DFT results

* gaseous MoO2(acac)2, name: bis(acetylacetonato)dioxomolybdenum: ωB97X-D3(BJ) shortest central atom–ligand distance d(Mo–O) 1.670 Å, longest Mo(center)–O(ligand) distance 2.226 Å, smallest ∠(O–Mo–O) 74 deg, maximum bond angle θ(O-Mo-O) 165 deg
* O vacancy with 2 N in place of 2 O beside it near the interface of amorphous HfO₂ on amorphous InGa₃Zn₂O₈, 0.2 Å into the a-HfO₂ from interface 1: HSE (remark: one site in one model; includes a wider rearrangement of the stack; a lower structure may be missing; the defect moves or rebonds away from this site; not checked against measurements) passivation energy relative to N₂ and O₂ molecular reservoirs (negative = exothermic), E_F at midgap of amorphous InGa₃Zn₂O₈ 7.10 eV
* amorphous phase of In-Ga-Zn-O with 1:2:1 cation stoichiometry, In atom (bonded to 5 O; 3.52 Å from the defect) at an O vacancy (charge +2; the missing O was bonded to 1 In and 2 Ga; nearest metals Ga at 2.0 Å, In at 2.4 Å, Ga at 2.6 Å, Zn at 2.6 Å and In at 3.2 Å): LAK on r2SCAN geometries (remark: such values missed their lab check, which had only other elements; a learned potential made the glass; includes a lasting rearrangement of the glass) ¹¹⁵In nuclear quadrupole coupling constant (C_Q) 133 MHz
* 2×1-reconstructed (100) face of germanium with each row consisting of identically oriented OH–Ge–Ge–H dimers, band of the rock of CH2 bonded to C and N (mixed with the rock of CH3 bonded to C; the lower in wavenumber of 2 such; 2 modes per cell) at the reacting site after the step O-H* + Hf(NEtMe)4 → O-Hf(NEtMe)3* + HNEtMe, cell covering 1.3 square nanometres: r2SCAN+rVV10 (remark: the product may have lower forms) share of the assigned vibration in the band 46 %
* gas-phase formation of SiCl(CH₂CH₃)(CH₃)₂ and Zn(C₂H₅)(CH₃) from SiCl(CH₃)₃ and Zn(C₂H₅)₂ via ligand exchange: CCSD(T)//ωB97X-D3(BJ) (remark: not checked against measurements) enthalpy of reaction at 298 K -9.0 kJ mol⁻¹
* gas-phase dissociative ionization e⁻ + SnCl2(NHMe2) → SnCl2 + HNMe2⁺ + 2 e⁻: PBE0-D3(BJ)//ωB97X-D3(BJ) (remark: not checked against measurements) thermochemical threshold E_th(0 K) 9.20 eV
* clean W(110), reaction thiophene → C4H4S* (with its ring open), 1.13 nm² periodic slab, gas held at 10 Pa: transition-state theory on r2SCAN+rVV10 (remark: this method missed its lab check on sticking probabilities; the saddle may be that of another motion) common logarithm of the net per-site reaction rate in s⁻¹ at 150 °C, competition from other reactions ignored 4.4, common logarithm of the net per-site reaction rate in s⁻¹ at 250 °C, competition from other reactions ignored 4.4, common logarithm of the net per-site reaction rate in s⁻¹ at 350 °C, competition from other reactions ignored 4.4, common logarithm of the net per-site reaction rate in s⁻¹ at 450 °C, competition from other reactions ignored 4.3
* 4H-SiC, defect pair of a phosphorus atom occupying a silicon lattice site and a boron atom occupying a silicon lattice site, charge-state-specific ground-state geometry: r²SCAN (remark: not checked against measurements) Ω_rel at q = 0 -8.9 Å³, dE_f/dε for biaxial strain in the (001) plane, tension positive, q = 0 235 meV/%, dE_f/dε for uniaxial stress ∥ [100] (ε > 0 in tension, q = 0, min. over orientations) 92 meV/%, strain derivative of the defect formation energy for uniaxial stress along [100] (tensile strain positive), charge state 0, maximum over defect orientations 95 meV/%